Task: estimate the DFT-PBEsol result for the band of the bend of OH bonded to Si (mixed with the Si-O stretch of OH bonded to Si; motion of the slab's own bonds; the 3rd highest in wavenumber of 3 such; one mode per cell) at the reacting site after the step O-H* + SiH3(NiPr2) → O-SiH3* + HNiPr2 on amorphous SiO₂ with 4.1 OH/nm² (1.5 nm² cell) (remark: not checked against measurements; one small patch, and a learned potential made the glass; the product may have lower forms; less sure, as it couples to atoms that were held; rough, from few k-points).
Answer: infrared intensity (per cell, summed over both in-plane directions) 410 km/mol

Q: What does DFT-PBEsol give for the band of the umbrella of SiH3 bonded to Si (2 modes per cell) at the reacting site after the step Si2H6(g) → SiH3* + SiH3* (at an adatom and the nearest rest atom (bare Si and bare Si)) on clean Si(111)-2×2 with adatoms (1.5 nm² cell) (remark: not checked against measurements; the product may have lower forms; rough, from few k-points)?
A: The infrared intensity (per cell, summed over both in-plane directions) is 4.9 km/mol.